Formula, Symmetry, System, Method, Remark, Result
low-density non-crystalline InGaZnO₄ (mass density 5.53 g/cm³), -, "O atom (neighbours Ga at 1.81 Å (which has 4 O), Zn at 1.92 Å (4 O), In at 2.17 Å (4 O); 3.32 Å from the defect) at an O vacancy (charge 0; the missing O was bonded to 2 In and 1 Ga; nearest metals In at 1.5 Å, Ga at 1.7 Å, In at 2.5 Å, Zn at 3.2 Å and In at 3.5 Å)", r²SCAN with a full core hole, such values missed their lab check; a learned potential made the glass, defect-induced shift of the same atom's O K-edge onset -0.14 eV; O K-edge absorption centroid shift relative to the same atom without the defect -0.16 eV
ZrPtGa, P-62c, r2SCAN structure, r²SCAN+SOC + Boltzmann transport with a constant mean free path, not checked against measurements, "transverse ordinary magnetoresistance Δρ/ρ_0 (three-axis mean, B × mean free path = 100 T·nm) 2.8 %; transverse ordinary magnetoresistance Δρ/ρ_0 (three-axis mean, B × mean free path = 1000 T·nm) 91 %; longitudinal orbital magnetoresistance Δρ/ρ at Bℓ = 100 T nm, averaged over three axes 0.95 %; longitudinal orbital magnetoresistance Δρ/ρ at Bℓ = 1000 T nm, averaged over three axes 19 %"
clean tungsten (110) surface, -, "reaction Hf(MeCp)2Me(OMe) → C14H19HfO* + H* (by C-H scission; Hf(MeCp)2Me(OMe) = methoxo(methyl)bis(methylcyclopentadienyl)hafnium) at a full inhibitor layer of butanethiol (bound by BuSH → C4H9* + S* + ½ H2; 2.7 per nm²), surface cell area 1.48 nm²", r²SCAN+rVV10, not checked against measurements, "E_TS − E(separated reactants) 0.54 eV; activation barrier relative to the adsorbed state 1.45 eV; inhibitor-induced shift in transition-state energy (inhibited minus uninhibited surface, each at its best site) 3.47 eV; energy of the adsorbed products relative to the separated reactants -0.34 eV"
alpha-quartz SiO₂, -, "Zr–Na defect pair (Zr_Si–Naᵢ), q = +1", r2SCAN, such values missed their lab check, initial-state Si 2p core-level binding energy shift relative to the pristine crystal for an atom 4.1 Å from the defect center 1.03 eV; initial-state O 1s core-level binding energy shift relative to the pristine crystal for an atom 4.2 Å from the defect center 0.99 eV; initial-state Si 2p core-level binding energy shift relative to the pristine crystal for an atom 4.3 Å from the defect center 0.99 eV
"hydroxylated wurtzite ZnO(0001) with 5.6 bridging OH per nm², after replacing 1.8 OH per nm² by Br", -, 1.08 nm² supercell, r²SCAN+rVV10, "a rebuilt layer, which a real surface needn't reach; the polar slab has an unscreened field", "q_Br from Bader charge analysis, averaged over added Br with 2 Zn in the first coordination shell -0.64 e; r(Br-Zn), average bond length for added Br atoms bonded to 2 Zn 2.622 angstrom"
the transition state of the gas-phase insertion MoO2Br2 + SiF2 → MoO2(SiBrF2)Br, -, singlet path, ωB97X-D3(BJ), -, length of the breaking Mo–Br bond 2.42 angstrom; Mayer bond order of the breaking Mo–Br bond 0.97; forming Mo–Si bond length 3.37 angstrom; Mayer bond order of the incipient Mo···Si bond 0.19; forming Si–Br bond length 3.15 angstrom; Mayer bond order of the incipient Si···Br bond 0.10
"In-Ga-Zn oxide (amorphous, 1:1:2 metal atomic ratio)", -, "O atom (bonded to 2 In and 1 Ga; 3.98 Å from the defect) at an O vacancy holding two H (charge +2; as one H on metal and a hydroxyl; the missing O was bonded to 1 In and 3 Zn; nearest metals Zn at 2.0 Å, Zn at 2.0 Å, In at 2.1 Å, Zn at 2.4 Å and Zn at 3.6 Å)", r2SCAN, "not checked against measurements; a learned potential made the glass; without the cell's charged background, about 0.2 eV higher per unit of positive charge; with the core hole its sign may differ", "O 1s binding energy shift in the initial-state approximation, relative to the O mean in the pristine film -0.16 eV; change in the atom's initial-state O 1s binding energy on introducing the defect 0.10 eV"
one N2 molecule on free-standing monolayer h-BN with a six-atom hole (one ring) whose 6 rim atoms each carry one H, -, -, transition-state theory on rev-vdW-DF2 on r²SCAN+rVV10 geometries, "not checked against measurements; rough, by a factor of ten or more; no tunnelling", common logarithm of the passage rate in s⁻¹ through one opening from gas at 1 bar and 25 °C -19.2; common logarithm of the passage rate in s⁻¹ through one opening from gas at 1 bar and 400 °C -5.4
gaseous tris(dimethylamino)(methyl)silane (SiMe(NMe2)3), -, "N atom (bonded to 2 C and Si; one of 3 alike), free molecule", r²SCAN ΔSCF on r²SCAN+rVV10 geometries, -, "N 1s core-electron binding energy (CEBE) relative to vacuum after calibration to a single measured line 403.61 eV; N 1s binding energy shift relative to N bonded to 3 H in gas-phase NH₃ -1.91 eV; initial-state N 1s chemical shift referenced to N bonded to 3 H atoms in the free NH₃ molecule -0.18 eV; N 1s core-level shift minus its initial-state part, relative to N bonded to 3 H in gas-phase NH₃ -1.73 eV"
OH-terminated amorphous HfO₂ (6.7 OH nm⁻²), -, "reaction O-H* + Hf(MeCp)2Me2 → O-Hf(MeCp)2Me* + CH4 (Hf(MeCp)2Me2 = dimethylbis(methylcyclopentadienyl)hafnium) at a full inhibitor layer of acetic acid (bound by AcOH + OH* → C2H3O2* + H2O; 6.7 per nm²), less one molecule per cell,, lateral cell area 1.19 nm², under 10 Pa of gas", transition-state theory on optB88-vdW//r²SCAN+rVV10, "not checked against measurements; a surface atom is drawn up, over an unknown barrier; an unconfirmed saddle; one patch of a glass that a learned potential made; with estimated vibrations", "log10 of the site-normalised net rate (s⁻¹) at 150 °C, parallel reactions not considered -6.6; log10 of the site-normalised net rate (s⁻¹) at 250 °C, parallel reactions not considered -5.8; log10 of the site-normalised net rate (s⁻¹) at 350 °C, parallel reactions not considered -5.2"
gas-phase electron-impact dissociative ionization WF₄Cl₂ + e⁻ → Cl⁺ + WF₄Cl + 2e⁻, -, -, ωB97M-V//ωB97X-D3(BJ), not checked against measurements, thermochemical onset at 0 K 15.74 eV
reaction dmap* + H2O* → Hdmap* + OH* on Cu(111), -, "Hdmap: 1-dimethylamino-2-propanol, dmap: 1-dimethylamino-2-propoxide", harmonic transition-state theory on r²SCAN+rVV10//rev-vdW-DF2, the same calculation in rev-vdW-DF2 missed its lab check on barriers, "log10 of the site-normalized forward rate constant in s⁻¹ at unit coverages, 200 °C 8.1; log10 of the site-normalized forward rate constant in s⁻¹ at unit coverages, 300 °C 8.5; log10 of the site-normalized forward rate constant in s⁻¹ at unit coverages, 400 °C 8.9; 300 °C reverse rate constant per site at unit coverages, log10(k/s⁻¹) 12.2"